First-principles data

- the reaction CH2CHCHCH2* → CH2CHCHCH* + H* on Rh(111): harmonic transition-state theory on r²SCAN+rVV10//rev-vdW-DF2 (remark: the same calculation in rev-vdW-DF2 missed its lab check on barriers; the slab's lower magnetic state isn't used) log10(k$_{f}$/s⁻¹) at 200 °C 8.7, log10(k$_{f}$/s⁻¹) at 300 °C 9.4, log10(k$_{f}$/s⁻¹) at 400 °C 9.9, 300 °C reverse rate constant per site at unit coverages, log10(k/s⁻¹) 7.3, log10 of the reaction probability per gas-surface collision at 300 °C 0.0
- Cl adatom on Ni/Si-terminated NiSi(111) at an initial Si adatom coverage of 2.6 nm⁻², in-plane cell area 1.16 nm²: RPBE//rev-vdW-DF2 (remark: the same calculation in rev-vdW-DF2 missed its lab check on clean surfaces) E$_{ads}$ (negative if bound) -3.17 eV, ΔΔE_ads vs. clean surface (positive = weaker binding) 0.28 eV
- interstitial H in amorphous InGaZnO4 of low density (5.24 g/cm³), 168-atom sample no. 8: HSE06 + transition-state theory with r²SCAN prefactors (remark: a learned potential made the glass; the activation energy is too high, to judge by measurements) E$_{a}$(D) of the defect (q = +1, 100–400 °C) 1.52 eV, log10 D$_{0}$ (cm²/s), q = +1, 100–400 °C -1.9
- gaseous OsH3⁺, triplet, cation of: osmium trihydride: ωB97X-D3(BJ) Hirshfeld charge of the osmium atom 0.79 e, least positive Hirshfeld partial charge among the hydrogen atoms 0.04 e, highest net charge on an individual hydrogen atom from Hirshfeld population analysis 0.08 e, Hirshfeld atomic spin population of osmium 1.99, minimum H atomic spin population (Hirshfeld) 0.00, highest H Hirshfeld spin population 0.01